DFT results

At the the study of doping limits (r²SCAN+rVV10, against HSE06's band edges) level, AgHg2InS4 (space group Cm) shows a n-type doping limit below the conduction-band bottom of -0.12 eV, a p-type doping limit above the valence-band top of 0.51 eV and a higher doping limit of 0.51 eV. At the the study of doping limits (r²SCAN+rVV10, against HSE06's band edges) level, TmNaS2 (space group R-3m, rhombohedral) shows a n-type doping limit below the conduction-band bottom of -0.52 eV, a p-type doping limit above the valence-band top of 0.40 eV and a higher doping limit of 0.40 eV. According to the study of doping limits (r²SCAN, against HSE06's band edges), KSnO5As (space group Pna2_1, orthorhombic) has a n-type doping limit below the conduction-band bottom of -0.07 eV. At the the study of doping limits (r²SCAN+rVV10, against HSE06's band edges) level, potassium phosphide (space group P6_3/mmc, hexagonal) shows a n-type doping limit below the conduction-band bottom of -0.524 eV. According to the study of doping limits (r²SCAN+rVV10, against HSE06's band edges), Rb2SnAs2 (space group Ibam) has a n-type doping limit below the conduction-band bottom of -0.26 eV, a p-type doping limit above the valence-band top of -0.27 eV and a lower doping limit of -0.27 eV. According to the study of doping limits (r²SCAN+rVV10, against HSE06's band edges), CdHg2Se2S (space group Cmc2_1, orthorhombic) has a n-type doping limit below the conduction-band bottom of -0.77 eV and a p-type doping limit above the valence-band top of 0.03 eV. At the the study of doping limits (r²SCAN+rVV10, against HSE06's band edges) level, In4Sb3P (space group Pmm2, orthorhombic) shows a n-type doping limit below the conduction-band bottom of -0.82 eV and a p-type doping limit above the valence-band top of -0.60 eV. According to the study of doping limits (r²SCAN, against HSE06's band edges), InYS3 (space group P2_1/m, monoclinic) has a n-type doping limit below the conduction-band bottom of 0.12 eV and a p-type doping limit above the valence-band top of 1.12 eV.